rhombohedral Mo₈BS₁₆Cl₃ (R32), carriers: electrons, per-atom: 0.05 by r²SCAN → r2SCAN superconducting transition temperature at a doping of 0.05 electrons per atom 28.2 K, superconducting Tc from an anisotropic r2SCAN calculation with 0.05 extra electrons/atom 27.1 K, r2SCAN electron-phonon coupling constant λ at a doping of 0.05 electrons per atom 2.50, logarithmic average phonon frequency ω_log at a doping of 0.05 electrons per atom in r2SCAN 12.0 meV
2H-SiC (P6₃mc), carriers: electrons, per-atom: 0.05 by r²SCAN → r2SCAN superconducting transition temperature at a doping of 0.05 electrons per atom 0.7 K, superconducting Tc from an anisotropic r2SCAN calculation with 0.05 extra electrons/atom 0.9 K, r2SCAN electron-phonon coupling constant λ at a doping of 0.05 electrons per atom 0.34, logarithmic average phonon frequency ω_log at a doping of 0.05 electrons per atom in r2SCAN 49.8 meV [lab value: SiC (phase not stated): superconducting temperature = 1.5 K (Al-doped)]
GeO2 (I-43m), carriers: electrons, per-atom: 0.05 by r²SCAN → r2SCAN superconducting transition temperature at a doping of 0.05 electrons per atom 0.0 K, superconducting Tc from an anisotropic r2SCAN calculation with 0.05 extra electrons/atom 0.0 K, r2SCAN electron-phonon coupling constant λ at a doping of 0.05 electrons per atom 0.26, logarithmic average phonon frequency ω_log at a doping of 0.05 electrons per atom in r2SCAN 36.3 meV
orthorhombic BaSnS₃ (Pnma), carriers: electrons, per-atom: 0.05 by r²SCAN → r2SCAN superconducting transition temperature at a doping of 0.05 electrons per atom 3.3 K, superconducting Tc from an anisotropic r2SCAN calculation with 0.05 extra electrons/atom 3.1 K, r2SCAN electron-phonon coupling constant λ at a doping of 0.05 electrons per atom 0.57, logarithmic average phonon frequency ω_log at a doping of 0.05 electrons per atom in r2SCAN 16.6 meV
2H-GaS, carriers: electrons, per-atom: 0.05 by r²SCAN → r2SCAN superconducting transition temperature at a doping of 0.05 electrons per atom 4.5 K, superconducting Tc from an anisotropic r2SCAN calculation with 0.05 extra electrons/atom 4.6 K, r2SCAN electron-phonon coupling constant λ at a doping of 0.05 electrons per atom 0.65, logarithmic average phonon frequency ω_log at a doping of 0.05 electrons per atom in r2SCAN 15.4 meV
beta-As2Te3 (R-3m), carriers: electrons, per-atom: 0.05 by r²SCAN → r2SCAN superconducting transition temperature at a doping of 0.05 electrons per atom 7.1 K, superconducting Tc from an anisotropic r2SCAN calculation with 0.05 extra electrons/atom 7.2 K, r2SCAN electron-phonon coupling constant λ at a doping of 0.05 electrons per atom 0.98, logarithmic average phonon frequency ω_log at a doping of 0.05 electrons per atom in r2SCAN 8.9 meV
monoclinic PbSc₂Se₄ (P2/m), carriers: electrons, per-atom: 0.05 by r²SCAN → r2SCAN superconducting transition temperature at a doping of 0.05 electrons per atom 0.7 K, superconducting Tc from an anisotropic r2SCAN calculation with 0.05 extra electrons/atom 2.3 K, r2SCAN electron-phonon coupling constant λ at a doping of 0.05 electrons per atom 0.44, logarithmic average phonon frequency ω_log at a doping of 0.05 electrons per atom in r2SCAN 11.4 meV
orthorhombic Ca₂ZnAs₂ (Cmc2₁), carriers: electrons, per-atom: 0.05 by r²SCAN → r2SCAN superconducting transition temperature at a doping of 0.05 electrons per atom 1.9 K, superconducting Tc from an anisotropic r2SCAN calculation with 0.05 extra electrons/atom 2.4 K, r2SCAN electron-phonon coupling constant λ at a doping of 0.05 electrons per atom 0.57, logarithmic average phonon frequency ω_log at a doping of 0.05 electrons per atom in r2SCAN 9.2 meV
half-Heusler ScRhTe, carriers: electrons, per-atom: 0.05 by r²SCAN → r2SCAN superconducting transition temperature at a doping of 0.05 electrons per atom 0.0 K, superconducting Tc from an anisotropic r2SCAN calculation with 0.05 extra electrons/atom 0.1 K, r2SCAN electron-phonon coupling constant λ at a doping of 0.05 electrons per atom 0.29, logarithmic average phonon frequency ω_log at a doping of 0.05 electrons per atom in r2SCAN 19.6 meV
Na2TaNbO4 (P-6m2), carriers: electrons, per-atom: 0.05 by r²SCAN → r2SCAN superconducting transition temperature at a doping of 0.05 electrons per atom 16.9 K, superconducting Tc from an anisotropic r2SCAN calculation with 0.05 extra electrons/atom 18.4 K, r2SCAN electron-phonon coupling constant λ at a doping of 0.05 electrons per atom 1.32, logarithmic average phonon frequency ω_log at a doping of 0.05 electrons per atom in r2SCAN 12.6 meV
CuAu-ordered GaAlAs₂ (P-4m2), carriers: electrons, per-atom: 0.05 by r²SCAN → r2SCAN superconducting transition temperature at a doping of 0.05 electrons per atom 0.0 K, superconducting Tc from an anisotropic r2SCAN calculation with 0.05 extra electrons/atom 0.0 K, r2SCAN electron-phonon coupling constant λ at a doping of 0.05 electrons per atom 0.29, logarithmic average phonon frequency ω_log at a doping of 0.05 electrons per atom in r2SCAN 15.6 meV
tetragonal NdDyBiO₄Br (P4mm), carriers: electrons, per-atom: 0.05 by r²SCAN → r2SCAN superconducting transition temperature at a doping of 0.05 electrons per atom 3.1 K, superconducting Tc from an anisotropic r2SCAN calculation with 0.05 extra electrons/atom 3.1 K, r2SCAN electron-phonon coupling constant λ at a doping of 0.05 electrons per atom 0.62, logarithmic average phonon frequency ω_log at a doping of 0.05 electrons per atom in r2SCAN 13.4 meV
cubic NaTlMg₆Se₂S₆ (Fm-3m), carriers: electrons, per-atom: 0.05 by r²SCAN → r2SCAN superconducting transition temperature at a doping of 0.05 electrons per atom 9.1 K, superconducting Tc from an anisotropic r2SCAN calculation with 0.05 extra electrons/atom 9.1 K, r2SCAN electron-phonon coupling constant λ at a doping of 0.05 electrons per atom 0.92, logarithmic average phonon frequency ω_log at a doping of 0.05 electrons per atom in r2SCAN 12.9 meV
GaOCl (Pca21), carriers: electrons, per-atom: 0.05 by r²SCAN → r2SCAN superconducting transition temperature at a doping of 0.05 electrons per atom 0.0 K, superconducting Tc from an anisotropic r2SCAN calculation with 0.05 extra electrons/atom 0.0 K, r2SCAN electron-phonon coupling constant λ at a doping of 0.05 electrons per atom 0.28, logarithmic average phonon frequency ω_log at a doping of 0.05 electrons per atom in r2SCAN 20.7 meV
tetragonal DyBiO₂Cl₂ (P4mm), carriers: electrons, per-atom: 0.05 by r²SCAN → r2SCAN superconducting transition temperature at a doping of 0.05 electrons per atom 1.7 K, superconducting Tc from an anisotropic r2SCAN calculation with 0.05 extra electrons/atom 1.7 K, r2SCAN electron-phonon coupling constant λ at a doping of 0.05 electrons per atom 0.50, logarithmic average phonon frequency ω_log at a doping of 0.05 electrons per atom in r2SCAN 15.3 meV
rhombohedral SbSiTe₃ (R-3), carriers: electrons, per-atom: 0.05 by r²SCAN → r2SCAN superconducting transition temperature at a doping of 0.05 electrons per atom 8.6 K, superconducting Tc from an anisotropic r2SCAN calculation with 0.05 extra electrons/atom 8.8 K, r2SCAN electron-phonon coupling constant λ at a doping of 0.05 electrons per atom 1.29, logarithmic average phonon frequency ω_log at a doping of 0.05 electrons per atom in r2SCAN 7.1 meV
α-GeS, carriers: electrons, per-atom: 0.05 by r²SCAN → r2SCAN superconducting transition temperature at a doping of 0.05 electrons per atom 5.6 K, superconducting Tc from an anisotropic r2SCAN calculation with 0.05 extra electrons/atom 5.7 K, r2SCAN electron-phonon coupling constant λ at a doping of 0.05 electrons per atom 0.74, logarithmic average phonon frequency ω_log at a doping of 0.05 electrons per atom in r2SCAN 12.8 meV